Simulation summary

- ordered Hf0.625Zr0.375 (Pmm2, no. 25): r2SCAN meta-GGA C_abs/V of a small sphere in water (400–700 nm) 11 μm²/μm³, C_abs/V of a small sphere in water (700–1350 nm) 4.1 μm²/μm³